{"compound": "GaLuPAs", "space_group": "Pmm2, #25", "system": "biaxially strained by -0.8% in the (010) plane", "method": "GGA-PBE", "volume [Å³ per atom]": 26.5}
{"compound": "Cs6OBr4", "space_group": "R-3c, #167", "system": "biaxially strained by -1.5% in the (10-10) plane", "method": "GGA-PBEsol", "volume [Å³ per atom]": 40.9}
{"compound": "TaTiGeSi3", "space_group": "C2, #5", "system": "external pressure of 4.5 GPa", "method": "GGA-PBE", "volume [Å³ per atom]": 14.5}
{"compound": "WMoO6", "space_group": "Cmm2", "system": "at 6 GPa", "method": "PET-OMAD-S (machine-learned potential)", "volume [Å³ per atom]": 13.5}